According to r2SCAN+rVV10, BaSe₃ (001) [P-42₁m] deposited on HfZrO₄ (001) [P2₁] [ferroelectric hafnia (100)] has an interfacial work of separation of 0.552 J m⁻², a shortest distance across the interface of 2.59 Å and an interface dipole Δ of -0.184 eV.
At the G0W0 from r2SCAN level, tetragonal BeSr₂Si₂O₇ in No. 113 shows a calculated direct–fundamental quasiparticle gap difference (G₀W₀, electron–hole interaction neglected) of 0.22 eV.
According to r2SCAN+rVV10 with HSE06 band edges, a film of SiO₂ (001) [P4₁2₁2] on NiSi₃P₄ (100) [I-42m], fit 2 has a band offset VBM(film) − VBM(substrate) of -4.42 eV and a band offset CBM(film) − CBM(substrate) of 2.22 eV.
At the r2SCAN+rVV10 with HSE06 band edges level, a NiGe (001) [Pnma] contact to ZnS (100) [F-43m] (remark: this method failed a lab check: a barrier's change between two metals on one substrate) shows an n-SBH of 1.48 eV and a p-SBH of 1.92 eV.